Simulation summary

formula & space group & theory & volume, as a learned potential alone relaxes it [Å³ per atom] & formation energy, as a learned potential alone relaxes it [eV per atom] & energy above rivals, as a learned potential alone relaxes it [meV per atom] \\
\hline
monoclinic CuF$_{7}$NaTi & C2/c & a learned potential, which relaxed it where DFT didn't & 14.30 & -2.934 & 17 \\
monoclinic BCuF$_{6}$Na & Cm & a learned potential, which relaxed it where DFT didn't & 11.01 & -2.666 & 90 \\
monoclinic BLiNi & P2$_{1}$/c & a learned potential, which relaxed it where DFT didn't & 10.51 & -0.302 & -55 \\
LuCr$_4$P$_2$ & P4$_2$/mnm & a learned potential, which relaxed it where DFT didn't & 13.61 & -0.568 & 131 \\